Calculated properties

Measurements on ZnGeP2 (I-42d) find a formation enthalpy of -96.7 kJ/mol. At the r²SCAN0 level, chalcopyrite ZnGeP2 (#122) shows a heat of formation of -0.32 eV per atom.